{"formula": "Ga4BP5", "sg": "No. 82", "xc": "GLLB-SC", "theoretical electronic band gap [eV]": 2.25}
{"formula": "silver aluminium diselenide", "sg": "No. 115", "xc": "RS-DDH", "theoretical electronic band gap [eV]": 1.78, "expt.": "AgAlSe2 (chalcopyrite, I-42d): band gap 2.55 eV"}